[GGA-PBEsol] intermetallic Be2RuPt in P4/mmm, no. 123: bulk elastic modulus = 238 GPa
[SevenNet-l3i5 (machine-learned potential)] AgCu2Ge (silver copper germanide) in Pm, no. 6: bulk elastic modulus = 99 GPa
[LAK] LiPbH3 (lithium lead hydride) in Pm-3m, no. 221: bulk elastic modulus = 46 GPa
[PET-OMAD-S (machine-learned potential)] InAuP2 (indium gold phosphide) in R3m, no. 160: bulk elastic modulus = 81 GPa
[GGA-PBEsol] intermetallic LuIn3 in Pm-3m, no. 221, on the lattice of LaIn3: bulk elastic modulus = 34 GPa
[GGA-PBE] Al2PSb in P-4m2, no. 115: bulk elastic modulus = 63 GPa
[MACE-MPA-0 (machine-learned potential)] Cs2Sr2Cl3Br3 in P-4m2, no. 115: bulk elastic modulus = 19 GPa
[EAM (force field)] Fe5Cu3 in I4/mmm: bulk elastic modulus = 120 GPa
[PET-OMAD-S (machine-learned potential)] cubic PbTiO3: bulk elastic modulus = 176 GPa; vs lab value: PbTiO3 (tetragonal perovskite, P4mm): bulk modulus = 85.7 GPa (X-ray diffraction)
[PET-OMat-S (machine-learned potential)] CsCl-type SiRu in Pm-3m: bulk elastic modulus = 249 GPa
[vdW-DF2] Li4Cl3Br in Cmmm, no. 65: bulk elastic modulus = 33 GPa
[GGA-PBE] Hg2SSe in P6_3mc, no. 186: bulk elastic modulus = 46 GPa
[PET-OMat-S (machine-learned potential)] intermetallic Fe6PtPd in P4/mmm, no. 123: bulk elastic modulus = 125 GPa
[GGA-PBE] intermetallic Ni2RhAl3 in P4/mmm, no. 123: bulk elastic modulus = 170 GPa
[PET-OMAD-S (machine-learned potential)] WMo5N6 in C2/m: bulk elastic modulus = 349 GPa
[EAM (force field)] intermetallic Fe3Co2Ni in P4/mmm, no. 123: bulk elastic modulus = 166 GPa